DFT results

BaPdO3 (R-3m) was studied in r²SCAN, where its effective mass of holes in the a–b plane equals 2.3 m_0 and its hole effective mass along the c axis equals 4.6 m_0.